Calculations on the (110) surface of GaAlN2 (space group P4/mmm) (6.2 Å film) with DFT-PBE yield a calculated min. direct gap of 1.386 eV.
With RPBE, we obtain for a (11-20)-oriented ordered In0.5Ga0.5As surface (space group P3m1, No. 156) (8.4 Å thick film) (remark: doubtful: it includes the strain energy of another functional's geometry) a surface formation energy of 0.3 J/m2.
With DFT-PBEsol, we obtain for a (010)-oriented Si2As2O surface (space group Cmc2_1, No. 36) (6.3 Å thick film) a surface formation energy of 0.2 J/m2.
With MACE-MPA-0 (machine-learned potential), we obtain for a (100)-oriented ordered Ga0.2Al0.8Sb surface (space group Imm2, No. 44) (8.7 Å thick film) a surface formation energy of 0.5 J/m2.
Calculations on the (010) surface of V2HfTa2C5 (space group Immm) (8.8 Å film) with DFT-PBE yield an electronic DOS in a window of about ±0.2 eV centered on the Fermi energy of 0.366 states/eV per atom.
Calculations on a Nb atom occupying a Ti lattice site (site 2 of 2) in ordered Zr0.25Ti0.75O2 (space group C222, No. 21) (1/9 substitution) with DFT-PBE (remark: doubtful) yield a total spin moment ms of the cell of 0.333 Bohr magnetons and a maximum local spin moment of 0.045 Bohr magnetons.
Calculations on a (11-20)-oriented ordered Cd0.5Zn0.5S surface (space group R3m, No. 160) (7.9 Å thick film) with DFT-HSE06 yield a calculated min. direct gap of 3.179 eV.
With DFT (LDA), we obtain for a (010)-oriented orthorhombic iron(II) disulfide surface (13.5 Å thick film) (remark: doubtful) a calculated band-gap energy of 0.2 eV.
Calculations on a (110) film of Ni2ZnGa (approx. thickness 8 Å, In instead of the outermost Ga) with DFT-PBE yield an E_vac − EF of 4.4 eV.
Calculations on a Nb atom occupying a Mo lattice site (15-fold site) in D88 pentamolybdenum trisilicide (1/20 substitution) with LAK yield an electronic DOS in a window of about ±0.4 eV centered on the Fermi energy of 0.757 states/eV per atom.
With r²SCAN+rVV10, we obtain for the neutral O vacancy (site 16 of 16) in Ba3SrMo4O16 (space group P1, No. 1) (vs. pure elements, 24 atoms/cell) a formation energy E_f of 5.4 eV.
With PBE+D3(BJ), we obtain for a (111)-oriented alpha-lithium oxide surface (10.6 Å thick film) a surface formation energy of 1.0 J/m2.
Calculations on HfZrS3Te (space group P3m1, No. 156) with vdW-DF (remark: doubtful) yield an electronic DOS in a window of about ±0.4 eV centered on the Fermi energy of 0.158 states/eV per atom.
With DFT-PBE, we obtain for a neutral Ni interstitial in NiAs2O6 (space group P-31m) (27-atom cell) a max. displacement of host atoms of 0.298 Å.
With rSCAN, we obtain for a neutral O self-interstitial in ordered Ge0.5Si0.5O2 (space group Cmmm, No. 65) (+2% biaxial strain in the (001) plane ({001} in the parent tetragonal cell), 24-atom supercell, referenced to the pure elements) (remark: doubtful: it includes the strain energy of another functional's geometry) a formation energy E_f of 3.8 eV.
Calculations on orthorhombic antimony triselenide with rev-vdW-DF2 yield an effective mass of electrons of 0.42 m0. When it is measured, the electron mass is 2.2 m_e.
With MEAM (force field), we obtain for CoCu2 (space group I4/mmm, No. 139) a VRH shear modulus G of 61.94 GPa, an aggregate Young's modulus Y (VRH) of 164.5 GPa, an elastic tensor component C11 of 254.5 GPa, an elastic tensor component C12 of 81.36 GPa, an elastic tensor component C13 of 136.5 GPa and an elastic tensor component C33 of 216.1 GPa.
With DFT-r2SCAN, we obtain for Zn4S3O (space group Pm-3m) (remark: doubtful: it includes the strain energy of another functional's geometry) a mixing energy relative to ZnO and ZnS in the Fm-3m structure of 166.8 meV/atom.
Calculations on CsRbTeBr6 (space group F-43m, No. 216) with SCAN yield a mixing energy relative to Rb2TeBr6 and Cs2TeBr6 in the Fm-3m structure of 0.996 meV/atom.
Calculations on SbBr3 (space group C2/m) with PBE+D3(BJ) yield an average interlayer spacing of 6.408 Å.
With PBEsol+D3(BJ), we obtain for an As atom occupying a Se lattice site in ordered MgS0.5Se0.5 (space group P-4m2, No. 115) (1/8 substitution) (remark: doubtful: it includes the strain energy of another functional's geometry) a substitution energy E_sub of 3.1 eV.
With DFT-PBEsol, we obtain for GaVC2 (space group P6_3mc, No. 186) an elastic tensor component C13 of 104.6 GPa, an elastic tensor component C33 of 298.8 GPa, an elastic tensor component C44 of 36.83 GPa, a Poisson's ratio (Voigt–Reuss–Hill average) of 0.354, a polycrystalline longitudinal elastic wave velocity vl of 7.089 km s⁻¹ and a shear sound speed (polycrystalline) of 3.372 km s⁻¹.
Calculations on a Ge atom occupying a Ga lattice site (site 2 of 4) in Ga7P6As (space group Cm, No. 8) (1/14 substitution) with DFT-PBE (remark: doubtful) yield a substitution energy E_sub of 1.5 eV.
With DFT-PBE, we obtain for the (001) surface of Pt2Mo-type MoNi2 (space group Immm) (3.8 Å film) (remark: doubtful: it includes the strain energy of another functional's geometry) a surface formation energy of 2.6 J/m2.